DFT results

## CaPS$_3$ (space group R$\bar{3}$)
rev-vdW-DF2 results
formation energy: -1.15 eV per atom

## Au$_2$ZnGeSe$_4$ (space group Pmn2$_1$)
PET-OMAD-S (machine-learned potential) results
formation energy: -0.18 eV per atom